clean (100) facet of the cubic polymorph of TaN (distorted structure), surface Ta atom (bonded to 5 N, and to C of the adsorbate; 0.5 Å below the adsorbate-free surface's top heavy atom; one of 2 alike) beside reacted InMe3 (split into CH3In (on Ta) and 2 × CH3 (on Ta)), areal coverage of 0.65 per square nanometer by PBEsol ΔSCF on r2SCAN+rVV10 geometries (remark: its lab check passed, but had no case like this; the thin slab distorts; the surface is metastable, as it has a lower form; the slab is probably too thin, so it may be 0.4 eV off; its calibration, in a metal, may not carry over; other products may be lower) => Ta 4f7/2 core-electron binding energy (CEBE) from EF on a scale anchored to one measured line 23.63 eV